Compound	Symmetry	Case	Method	Remark	Result
the reaction Al(CH3CH(CH2)CH3)(Me-amd)* → Al(Me-amd)* + CH3CH(CH2)CH3* on Al/Sc-terminated Al3Sc(111)	-	Me-amd: N,N'-dimethylacetamidinate	harmonic transition-state theory on r2SCAN+rVV10//rev-vdW-DF2	the same calculation in rev-vdW-DF2 missed its lab check on barriers	log10 of the forward rate constant in s⁻¹ (200 °C) 1.6; log10 of the forward rate constant in s⁻¹ (300 °C) 3.8; log10 of the forward rate constant in s⁻¹ (400 °C) 5.4; log10 of the backward rate constant in s⁻¹ (300 °C, per site at unit coverages) 7.5
Mo(cyclo[CCHCHCHCHCH]) adsorbed on Si-terminated tetragonal MoSi2(112) precovered with 9.7 Si per nm²	-	1.24 nm² cell	optB88-vdW//rev-vdW-DF2	the same calculation in rev-vdW-DF2 missed its lab check on clean surfaces; the surface itself rearranges; the layer rearranges into a lower form than its reference; it binds differently on the clean surface	change in adsorption energy from the clean surface (positive if weaker) 0.59 eV
cubic Al	No. 225	defect pair of manganese and off-center fluorine, each replacing one aluminum atom,, 108-site supercell, 4.26 Å apart, on lattice sites 2.82 Å apart, sharing no host neighbours, F beside 3 Al	r2SCAN meta-GGA	-	shortest F-Al distance 1.94 Å; displacement of F off the lattice site 1.57 Å
ionization equilibrium [Cu(C2H3N3)(H2O)2]⁺ ⇌ H⁺ + [Cu(C2H3N3)(OH)] + H2O in aqueous media	-	ligand, in any protonation state: 1,2,4-triazole	ωB97M-V/SMD//B3LYP-D4 with 12 explicit outer waters	this method missed its lab check; the method's mean absolute error on like measurements is 1.6 log units; a structure keeps a stray imaginary mode	pKa at 25 °C 8.1; standard Gibbs energy of reaction at 25 °C 46.3 kJ/mol
interstitial H in amorphous In-Ga-Zn oxide (In:Ga:Zn = 1:2:1)	-	171-atom sample no. 2, Fermi level at the conduction band minimum, against ½H2	r2SCAN meta-GGA	a learned potential made the glass; not checked against measurements	formation energy at the most stable site (charge +1) -1.23 eV; formation energy at the most stable site (charge -1, counting only the hydride at -1) 0.78 eV
porous OSG (SiCOH) network of composition Si27C18O45H54 with three Si atoms for every two methyl groups	-	reaction Si-O + HF → Si-F + H-O of one molecule with one Si-O bond, at one 1.62 Å bond picked as typical, with the attacked Si bonded to 3 O and 1 C, and the leaving O to 2 Si at an angle of 141° to the bond, at the transition state	r2SCAN+rVV10	the glass is a bond-switching model	imaginary wavenumber with the rest of the glass held still 261 cm-1; distance from the attacked Si to the leaving O 1.80 Å; distance from the attacked Si to the molecule's F 1.95 Å; distance from the molecule's F to the transferred H 1.30 Å; distance from the leaving O to the transferred H 1.09 Å
wurtzite-structure AlN alloyed with Sc at 25% cation-site occupancy, Sc atoms filling entire columns along c	-	stress-free, Al36Sc12N48 cell	r2SCAN+rVV10	-	mean Bader charge of Al 2.50 e; mean Bader charge of Sc 1.89 e; mean Bader charge of N -2.34 e
hydroxylated alpha-Al2O3 (0001) carrying 15.3 × 10¹⁴ bridging OH/cm²	-	band of the O-H stretch of OH bonded to two Al (the higher in wavenumber of 2 such; 3 modes per cell) at the reacting site before the step O-H* + MoF6 → O-MoF5* + HF, 1.4 nm² cell	rev-vdW-DF2	-	mean length of the stretching bonds 0.968 Å
the reaction CH2C(C)C(C)CH2O* + O* → CH2C(C)C(C)CHO* + OH* on Ru(0001)	-	-	harmonic transition-state theory on r2SCAN+rVV10//rev-vdW-DF2	the same calculation in rev-vdW-DF2 missed its lab check on barriers	log10 of the forward rate constant in s⁻¹ (200 °C, per site at unit coverages) -6.6; log10 of the forward rate constant in s⁻¹ (300 °C, per site at unit coverages) -3.1; log10 of the forward rate constant in s⁻¹ (400 °C, per site at unit coverages) -0.6; log10 of the backward rate constant in s⁻¹ (300 °C, per site at unit coverages) -0.3
interstitial O in amorphous In-Zn-O with an In/Zn atomic ratio of 1/1	-	at a site where it rests at charge 0 as a peroxide ion, with O bonded to Zn at 1.98 Å, Zn at 2.10 Å, In at 2.62 Å, and O bonded to Zn at 2.03 Å, In at 2.11 Å, Fermi level at the conduction band minimum, against ½O2	DD-PBE0	a learned potential made the glass; not checked against measurements, and a related check on crystals missed; a single hole may be bound too weakly; one site in one model	formation energy (charge -1) 0.72 eV
quartz (SiO2)	No. 154	complex formed by a B-for-Si substitution and a C-for-O substitution, charge 0, spin 1/2, about C1 symmetry, nucleus: C with 1 O at 1.38 Å, 1 B at 1.55 Å and 1 Si at 1.85 Å, part of the defect and with the most spin	HSE06 hybrid DFT	-	isotropic ¹³C hyperfine coupling a 77.8 MHz; axial ¹³C hyperfine coupling b (A∥ = a + 2b) 72.8 MHz; net spin on the atom (in its Voronoi cell) 0.738 electrons; net s spin on the atom (in its PAW sphere) 0.024 electrons; net p spin on the atom (in its PAW sphere) 0.383 electrons
gas-phase reaction Rh(MeCp)(C2H4)2 → Rh(MeCp)(C2H4) + C2H4	-	-	a collision-limit estimate on PBE0-D3(BJ)	not checked against measurements	log10 of an upper bound on the high-pressure rate constant in s⁻¹ (200 °C) 0.0; log10 of an upper bound on the high-pressure rate constant in s⁻¹ (300 °C) 3.2; log10 of an upper bound on the high-pressure rate constant in s⁻¹ (400 °C) 5.4
amorphous Si3N4 with surface densities of 4.3 NH2 and 4.3 NH per nm²	-	reaction Mo(PhEt)2 → Mo(PhEt)* + PhEt (Mo(PhEt)2 = bis(ethylbenzene)molybdenum) at a full inhibitor layer of acetylacetone (enol) (bound by Hacac + NH2* → C5H7O2* + NH3; 3.4 per nm²), less one molecule per cell,, 1.16 nm² cell, gas at 10 Pa	transition-state theory on HSE06-D3(BJ)//r2SCAN+rVV10	not checked against measurements; crowded by its periodic images; from a constrained structure, not a true saddle; its edge-sharing tetrahedra may be unusually reactive; one patch of a glass that a learned potential made; the slab has a lower form; the true top may be higher; with estimated vibrations	log10 of the rate constant of the reaction from the adsorbed state in s⁻¹ (250 °C) -23.8
amorphous In-Ga-Zn oxide (In:Ga:Zn = 5:1:3)	-	O atom (neighbours In at 2.03 Å (which has 5 O), In at 2.17 Å (5 O), In at 2.36 Å (7 O), In at 2.38 Å (5 O); 1.8 Å from the defect) at an O vacancy holding one H (charge -1; as H on metal; the missing O was bonded to 3 In and 1 Zn; nearest metals In at 1.7 Å, Zn at 2.1 Å, In at 2.5 Å, In at 2.6 Å and In at 3.4 Å)	r2SCAN meta-GGA	not checked against measurements; a learned potential made the glass; it may ionize in a larger cell; metals trap two of the electrons, and in HSE06 such forms are almost never as stable as charge +1; without the cell's charged background, about 0.2 eV higher per unit of positive charge; with the core hole its sign may differ	initial-state O 1s binding-energy shift (relative to its element's mean in the defect-free film) -0.56 eV; initial-state O 1s binding-energy shift (relative to the same atom without the defect) -0.69 eV
bare Mo(110) surface	-	bis(tert-butylimido)bis(dimethylamido)molybdenum adsorbed on a full inhibitor layer of 3-hexyne (bound by hexyne → C6H9* + ½ H2; 3.3 per nm²), 1.54 nm² cell	transition-state theory on optB88-vdW//r2SCAN+rVV10	not checked against measurements; its electronic state is in doubt; with estimated vibrations	log10 of the rate constant of molecular desorption in s⁻¹ (150 °C) 9.2; log10 of the rate constant of molecular desorption in s⁻¹ (250 °C) 11.3; log10 of the rate constant of molecular desorption in s⁻¹ (350 °C) 12.6
conversion of H3PO4 and GeH2(OH)(SiH3) to H2O and P(O)(OH)2(OGeH2SiH3) in an aqueous medium	-	undissociated molecules at 1 mol/L in pure water, no explicit solvent	ωB97M-V/SMD//B3LYP-D4	checked against only a few measurements	Gibbs energy of reaction at 25 °C -13.9 kJ/mol; electronic energy of reaction -33.5 kJ/mol
AlSb	-	S-for-Sb substitution	HSE06 hybrid DFT	this method missed its lab check on levels	zero phonon line (hole capture at charge 0) 1.50 eV; relaxation energy (hole capture at charge 0) 0.11 eV; mean phonon energy (hole capture at charge 0) 31 meV; lower bound on the Huang Rhys factor (hole capture at charge 0) 3.6; classical barrier to nonradiative capture (hole capture at charge 0) 4.19 eV; emission peak if radiative (hole capture at charge 0) 1.38 eV
Ir	Fm-3m	(111) surface, unreconstructed	DFT (PBEsol)	not checked against measurements	surface energy 2.67 J/m²
a-HfO2 (6.7 OH/nm²)	-	reaction MoF6 → MoF5* + F* (with one of the surface's O pulled off it and onto the Mo in the product's settled form), 1.19 nm² cell	r2SCAN+rVV10	this method missed its lab check on barriers; a higher saddle may lie on the way; includes a rearrangement of the surface; one patch of a glass that a learned potential made; other bonds change too	activation barrier (from the adsorbed state) 0.52 eV
wurtzite AlN with B on 16.7% of the cation sites	-	(0001) film at +1% biaxial strain, one quasi-random Al40B8N48 cell	r2SCAN meta-GGA	the same calculation in r2SCAN+rVV10 missed its lab check	electromechanical coupling kt² 5.8 %
GaSb	F-43m	antiphase boundary on (110), under 3% compressive strain along the plane's normal, counting the work against that constant stress, repeated every 30 Å	TASK on r2SCAN geometries	not checked against measurements	calculated band gap narrowing 0.169 eV; valence band edge relative to the perfect crystal's 0.151 eV; conduction band edge relative to the perfect crystal's -0.018 eV
electron-impact ion-pair formation from gas-phase GeCl2(CO) giving GeCl(CO)⁺ and Cl⁻	-	-	ωB97M-V//ωB97X-D3(BJ)	not checked against measurements	thermochemical threshold energy at 0 K 7.43 eV
CCC on Al-terminated γ-TiAl(110)	-	-	rev-vdW-DF2	this method missed its lab check	formation energy (against CH4(g) and H2(g)) 3.64 eV
gaseous Si(OH)(OMe)2	-	name: hydroxodimethoxosilicon	r2SCAN-D4//ωB97X-D3(BJ)	not checked against measurements	vertical ionization energy 7.78 eV; adiabatic ionization energy 6.41 eV; vertical electron affinity 0.40 eV; adiabatic electron affinity 1.20 eV; anion vertical detachment energy 2.18 eV
amorphous Ga-Zn-O with Ga:Zn = 5:1	-	Zn atom (bonded to 4 O at 1.91 to 2.06 Å), defect-free, quenched sample 2	r2SCAN meta-GGA	such values missed their lab check; a learned potential made the glass	quadrupole coupling C_Q of ⁶⁷Zn -24.8 MHz; field-gradient asymmetry η 0.77
LaF3(0001) facet	-	ligand transfer F* + Al(CH3)3 → CH3* + AlF(CH3)2, which hands CH3 to a top La atom (originally bonded to 9 F), 1.33 nm² cell	r2SCAN+rVV10	this method missed its lab check on barriers; a higher saddle may lie on the way; a lower path may exist; the ligand ends on another atom	overall barrier (largest rise from any state to a later one, desorption included) 2.43 eV
rutile SnO2	No. 136	Ag-for-Sn substitution, charge +1, atom: Sn with 6 O at 2.05 to 2.08 Å, 3.2 Å from the defect	HSE06 ΔSCF on r2SCAN geometries	such values missed their lab check, which had only other elements	core-level Sn 3d binding-energy shift (relative to the perfect crystal) 0.33 eV
gaseous YMe	-	name: methylyttrium	binary-encounter-Bethe (BEB) theory on Hartree-Fock orbitals with an ωB97M-V threshold	not checked against measurements; Hartree-Fock's electronic state may differ from DFT's	electron-impact ionization rate coefficient (Maxwellian electrons, kT = 2 eV) 3.2e-15 m³/s; electron-impact ionization rate coefficient (Maxwellian electrons, kT = 3 eV) 1.2e-14 m³/s; electron-impact ionization rate coefficient (Maxwellian electrons, kT = 5 eV) 4e-14 m³/s; electron-impact ionization rate coefficient (Maxwellian electrons, kT = 10 eV) 1.2e-13 m³/s
non-crystalline In–Ga–Zn oxide with [In]:[Ga]:[Zn] = 2:1:2	-	O atom (neighbours Ga at 1.88 Å (which has 4 O), Ga at 1.89 Å (4 O), Zn at 1.99 Å (4 O)), defect-free, quenched sample 1, 1 eV broadening, energy scale calibrated to ZnO's measured peak	r2SCAN with half a core hole	such values missed their lab check; a learned potential made the glass	onset of the O K-edge absorption (where the cross-section reaches 0.25 Mb) 532.84 eV; centroid of the O K-edge absorption (over 528 to 548 eV) 538.86 eV; peak energy of the O K-edge absorption (1st of 3 peaks) 537.0 eV; peak energy of the O K-edge absorption (2nd of 3 peaks) 538.6 eV; peak energy of the O K-edge absorption (3rd of 3 peaks) 543.5 eV
pair of neutral He and Cl atoms in vacuum	-	lowest electronic state found, spin-unrestricted	scalar-relativistic r2SCAN	-	net number of unpaired spins (0.25 Å apart) 1; net number of unpaired spins (0.3 Å apart) 1; net number of unpaired spins (0.35 Å apart) 1; net number of unpaired spins (0.4 Å apart) 1; net number of unpaired spins (0.45 Å apart) 1; net number of unpaired spins (0.5 Å apart) 1
the gas-phase ion-pair formation e⁻ + VO(OMe) → V(OMe)⁺ + O⁻ + e⁻	-	-	ωB97M-V//ωB97X-D3(BJ)	not checked against measurements; unsure, as CCSD(T) disagrees	thermochemical threshold energy at 0 K 11.30 eV
GaP	-	Tc-for-Ga substitution, net spin 0 μB at charge 0 and 1 μB at charge -1	DD-r2SCAN	such values missed their lab check	emission width at 0 K (electron capture at charge 0) 0.15 eV; emission width at 0 K (hole capture at charge -1) 0.15 eV